Computed values

formula, space group, system, functional, remark, result
bare TiN(100) surface, -, "reaction Ru(chd)(CO)3 → C9H7O3Ru* + H* (by C-H scission, on the surface's metal atoms; Ru(chd)(CO)3 = tricarbonyl(1,3-cyclohexadiene)ruthenium) at a full inhibitor layer of acetic acid (bound by AcOH → C2H3O2* + ½ H2; 5.6 per nm²), 1.78 nm² cell, gas at 10 Pa", transition-state theory on rev-vdW-DF2//r²SCAN+rVV10, "not checked against measurements; from a constrained structure, not a true saddle; its electronic state is in doubt; the final products' energy is unknown; with estimated vibrations", "log10 of the net rate per site in s⁻¹ at 150 °C, ignoring competing reactions -45.7; log10 of the net rate per site in s⁻¹ at 250 °C, ignoring competing reactions -37.4; log10 of the net rate per site in s⁻¹ at 350 °C, ignoring competing reactions -31.6"
planar-constrained hexagonal h-Al0.67Sc0.33N with 4.17% of the cations replaced by Gd, -, "stress-free, one quasi-random Al30Sc16Gd2N48 cell", HSE06 on r²SCAN+rVV10 geometries, this method missed its lab check; 4f levels left out, calculated VBM–CBM gap (counting any defect levels) 2.5 eV
gaseous AgCl(N2)⁺, -, "doublet, cation of: chloro(dinitrogen)silver", ωB97X-D3(BJ), -, ZPVE 0.211 eV; lowest harmonic vibrational frequency 34 cm^-1; maximum harmonic vibrational wavenumber 2515 cm^-1
a free-standing (100) film of 6 cation layers cut from antipolar orthorhombic (Pbca) Hf0.5Zr0.5O2, -, "indexed on a 10.0 × 5.2 × 5.1 Å cell, Hf and Zr in alternate planes, at -1.5% biaxial strain, bare", HSE06 on r²SCAN+rVV10 geometries, this method missed its lab check; the k-mesh can miss a band edge, "IP (bulk VBM, higher-vacuum-level side) 8.77 eV; ionization energy (IE) from the bulk VBM to the lower of the two faces' vacuum levels 8.45 eV"
a-HfO2 with a surface OH coverage of 6.7 per nm², -, "(3-aminopropyl)triethoxysilane adsorbed, 1.19 nm² cell, gas at 10 Pa", transition-state theory on HSE06-D3(BJ)//r²SCAN+rVV10, not checked against measurements; one patch of a glass that a learned potential made, "log10(θ) at adsorption-desorption equilibrium for the intact molecule, 250 °C, reactions ignored 0.0"
gaseous Rh(PF3), -, name: (trifluorophosphine)rhodium, ωB97M-V//ωB97X-D3(BJ), -, spin multiplicity of the lowest electronic state 2
bare Pt(111) slab, -, "reaction RuCp2 → Ru(C5H5)* + C5H5* (RuCp2 = bis(cyclopentadienyl)ruthenium), 1.07 nm² cell", optB88-vdW//r²SCAN+rVV10, not checked against measurements; its electronic state is in doubt, "annealed-surface reaction energy, separated reactants to adsorbed products -2.22 eV"
TiSi2, Fddd, "stoichiometric crystal, with a the shortest axis and c the longest", PBEsol + transition-state theory with r²SCAN vibrations, the same calculation in r2SCAN missed its lab check on diffusion in compounds; leaves out a mechanism that could be faster; a lower path may exist, "Ea of the net-transport (non-tracer) diffusivity of Ti along a at 300 °C 5.09 eV; base-10 logarithm of the net-transport diffusion coefficient of titanium along [100], as distinct from its tracer value, in cm²/s at 100 °C -68.0; base-10 logarithm of the net-transport diffusion coefficient of titanium along [100], as distinct from its tracer value, in cm²/s at 300 °C -44.2; base-10 logarithm of the net-transport diffusion coefficient of titanium along [100], as distinct from its tracer value, in cm²/s at 400 °C -37.5"
reactant complex of the gas-phase abstraction CuCl + H → Cu + HCl, -, doublet, PW6B95-D3(BJ)//ωB97X-D3(BJ), not checked against measurements, relative enthalpy ΔH at 298 K (isolated reactants taken as zero) -120.8 kJ mol⁻¹
gas-phase reaction Hf(CH3O)(MeCp)2(CH3) → Hf(MeCp)2(CH3) + CH3O, -, -, optB88-vdW//PBE0-D3(BJ), not checked against measurements, 298 K enthalpy of reaction 439.5 kJ mol⁻¹
gas-phase reaction Ti(NEt2)4 + SiH4 → TiH(NEt2)3 + SiH3(NEt2), -, -, ωB97M(2)//PBE0-D3(BJ), not checked against measurements, "molar enthalpy of reaction, Δ_rH_m, at 298 K 48.8 kJ mol⁻¹"
isolated neutral Mn–Hf atom pair, -, "lowest electronic state found, relative to the separate atoms", scalar-relativistic r²SCAN, "not checked against measurements; lacks spin-orbit coupling, which matters here", interaction energy at a separation of 1 Å 117.7 eV; interaction energy at a separation of 1.1 Å 68.52 eV; interaction energy at a separation of 1.2 Å 39.29 eV; interaction energy at a separation of 1.3 Å 21.77 eV; interaction energy at a separation of 1.4 Å 11.47 eV; interaction energy at a separation of 1.5 Å 5.675 eV
4H-SiC(0001) with each surface Si atom singly terminated by hydrogen, -, "band of the rock of CH3 bonded to Si (the 3rd highest in wavenumber of 3 such; one mode per cell) at the reacting site after the step Si-H* + SiMe3(NMe2) → Si-SiMe3* + HNMe2, 1.0 nm² cell", PBEsol, "not checked against measurements; the product may have lower forms; rough, from few k-points", IR intensity per cell summed over both in-plane directions 0.0 km/mol
isolated neutral Na–Cr atom pair, -, "lowest electronic state found, spin-unrestricted", scalar-relativistic r²SCAN, -, mean-square total spin ⟨S²⟩ at a distance of 1.6 Å 8.93; mean-square total spin ⟨S²⟩ at a distance of 1.8 Å 8.94; mean-square total spin ⟨S²⟩ at a distance of 2 Å 8.95; mean-square total spin ⟨S²⟩ at a distance of 2.2 Å 8.97; mean-square total spin ⟨S²⟩ at a distance of 2.4 Å 9.00; mean-square total spin ⟨S²⟩ at a distance of 2.6 Å 9.05
low-density amorphous InGaZnO4 (5.24 g/cm³), -, "O atom (bonded to 2 In and 1 Zn; 3.89 Å from the defect) at interstitial H (charge +1; as a hydroxyl; nearest metals Zn at 2.7 Å, Zn at 2.7 Å, Zn at 2.7 Å, Zn at 3.5 Å and In at 3.8 Å)", LAK on r²SCAN geometries, such values missed their lab check; a learned potential made the glass, oxygen-17 quadrupolar coupling C_Q 4.54 MHz
polar orthorhombic (Pca21) ZrO2 with Ca on 3.12% of the cation sites and compensating vacancies on 1.56% of the O sites, -, "(111) film at +1% biaxial strain, one quasi-random Zr31CaO63 cell, single domain, axis 1 the long one and 3 along the polarization as counted from fluorite", r²SCAN+rVV10, not checked against measurements, elastic stiffness constant C44 79 GPa; elastic stiffness constant C55 73 GPa; elastic stiffness constant C66 106 GPa
Ru(PF3)* → Ru* + PF3* on the Al-terminated (100) surface of RuAl, -, -, optB88-vdW//rev-vdW-DF2, the same calculation in rev-vdW-DF2 missed its lab check, activation energy (Ea) relative to the adsorbed reactant state 1.49 eV
beta-Si3N4, P6_3/m, "interstitial C atom (C_{i}), net spin 0 μB at charge +4 and 1 μB at charge +3", DD-r²SCAN, an unsure charge correction, transition level ε(3+/4+) measured from the VBM 0.54 eV; transition level ε(3+/4+) measured down from the CBM 6.41 eV
"hydroxylated wurtzite ZnO(0001), with 5.6 bridging OH per nm²", -, "surface O atom (bonded to Zn, and to Hf of the adsorbate; 0.6 Å above the adsorbate-free surface's top heavy atom) beside the adsorbed product of the step O-H* + HfCl4 → O-HfCl3* + HCl, coverage 0.92 per nm²", PBEsol ΔSCF on r²SCAN+rVV10 geometries, "its lab check passed, but had no case like this; the slab has an unscreened polarization field; the slab's own field lowers the top's lines by roughly 0.2 eV against the substrate's; the product may have lower forms", "O 1s binding energy (referenced to the vacuum level of the adsorbate-free surface, calibrated to one measured line) 532.67 eV; O 1s relative binding energy (substrate line set to zero) -0.86 eV"
lone W atom on otherwise adsorbate-free θ-TaN(0001) with Ta as the outermost layer, -, -, r²SCAN+rVV10, this method missed its lab check on barriers; the slab's magnetism may be an artefact, "surface migration energy by the hopping mechanism, easiest direction 0.381 eV"
"polar orthorhombic (Pca21) HfO2 with Ce on 12.5% of the cation sites, with the dopants filling adjacent cation planes in turn, normal to the polar phase's b axis", -, "stress-free, Hf28Ce4O64 cell, lowest unconstrained path found for polarization reversal in 32 formula units", PBEsol, not checked against measurements, "energy barrier to polarisation reversal, ΔEb 49.5 meV per formula unit"
bare W(110) slab, -, "reaction [C4H7O]* + MoO2Cl2 → Cl* + [C4H7O]MoO2Cl* at a full inhibitor layer of butanal (bound by butanal → C4H7O* + ½ H2; 4.0 per nm²), 1.48 nm² cell", r²SCAN+rVV10, -, reacting Mo···O separation at the transition state 2.32 Å; reacting Mo···Cl separation at the transition state 2.75 Å; reacting Cl···W separation at the transition state 2.71 Å; reacting O···W separation at the transition state 2.19 Å
gas-phase reaction Ti(NMe2)3(iPr-amd) → Ti(NMe2)3 + iPr-amd, -, "iPr-amd: N,N'-diisopropylacetamidinato", PBE0-D3(BJ), not checked against measurements, "enthalpy of bond dissociation at 298 K 366.6 kJ mol⁻¹; entropy of reaction, ΔS_rxn (T = 298 K, P = 1 bar) 232 J/(mol K)"
Ni solute at the Σ5(310)[001] STGB in bcc Mo, -, one solute atom per 0.78 nm², RPBE, only its sign in r2SCAN was checked against measurements, "Rice-Wang change in cleavage work per impurity atom (negative when embrittling), impurity at its minimum-energy site on either cleaved surface -0.76 eV"
face-centered cubic Au, -, "vacancy-mediated Pt diffusion on the Au sublattice, path: the lowest for long-range travel", r2SCAN, a rival form or path lies close; the same calculation in PBEsol missed its lab check, "pressure derivative of the migration barrier, dE_m/dP 3.2 Å3; biaxial strain sensitivity of the activation energy for migration, (111) plane, tension positive, signed minimum over orientations -26 meV/%; maximum ∂Em/∂ε_biax over orientations, (111) plane, tensile strain positive -8 meV/%; min. dE_m/dε over orientations (uniaxial stress ∥ [100], tensile ε > 0) -60 meV/%; highest change in migration barrier per unit tensile strain over all orientations, uniaxial stress along [100] 27 meV/%"
Mo on Zr's site in amorphous Zr41Si11N48, -, mean over sites, r2SCAN, not checked against measurements; a learned potential made the glass, E_sub (vs. bulk Mo and bulk Zr) 3.03 eV
WO3, P2_1/c, interstitial F atom (F_{i}), r²SCAN with HSE06 band edges, a lower state may be missing; the guest may have taken a host atom's site, highest thermodynamically stable charge state 3 e
InBr2⁻ + I dissociation channel of electron attachment to an isolated InBr2I molecule, -, -, ωB97M-V//ωB97X-D3(BJ), not checked against measurements, thermodynamic threshold energy at 0 K -0.78 eV
O vacancy with added Cl near the amorphous SiO2/amorphous InGaZnO4 interface (model 2), -, 5.7 Å into the amorphous SiO2 from interface 1, HSE06, one site in one model; not checked against measurements, "passivation reaction energy at the midgap Fermi level of amorphous InGaZnO4, chemical potential set by Cl2 molecules (negative if exothermic) -1.24 eV; ΔE of the reaction defect + HCl → passivated defect + 1/2 H2 at EF = midgap of amorphous InGaZnO4 (ΔE < 0 exothermic) -0.26 eV"
a-Al2O3 with a surface OH coverage of 7.2 per nm², -, "reaction O-H* + Hf(NMe2)4 → O-Hf(NMe2)3* + HNMe2 (Hf(NMe2)4 = tetrakis(dimethylamido)hafnium) at a full inhibitor layer of ethanol (bound by EtOH + OH* → C2H5O* + H2O; 5.4 per nm²), 1.11 nm² cell", HSE06-D3(BJ)//r²SCAN+rVV10, "not checked against measurements; a surface atom is drawn up, over an unknown barrier; one patch of a glass that a learned potential made; the slab has a lower form", "ΔE, separated reactants → adsorbed products -0.14 eV; reaction energy to the fully separated products, referenced to the separated reactants 0.07 eV"
ligand-exchange pathway from IrF6 + Al(CH3)3 to Ir(CH3)F5 + Al(CH3)2F in the gas phase, -, -, ωB97M-V//ωB97X-D3(BJ), not checked against measurements; strong spin-orbit coupling is left out, "transition-state enthalpy at 298 K (relative to the separated reactants, quartet path, step 2 of 2) -201.5 kJ/mol"
Hf2Si2O5N2 glass, -, "reaction Si-O + HF → Si-F + H-O of one molecule with one Si-O bond, at one 1.64 Å bond picked for a low transition state and for a low product, with the attacked Si bonded to 3 O and 1 N, and the leaving O to 1 Si and 2 Hf at angles of 90° and 138° to the bond, with the molecule beside it, before it reacts", r²SCAN+rVV10, a learned potential made the glass, atoms-in-molecules (AIM) charge on the Si undergoing attack 3.18 e; q_Bader(leaving O) -1.53 e; Bader charge q of the F from the incoming molecule -0.82 e; net Bader charge on the transferring H 0.75 e